Simulation summary

Task: estimate the PBEsol result for Si: the Si(001) surface with 1 B and 2 Si added, structure d2da5a.
Answer: net change in energy since the start -0.26 eV